DFT results

DFT-LDA predicts that Ga2Se2Te (R3m) has a density of states within about 0.2 eV of the Fermi level of 0.308 states/eV per atom.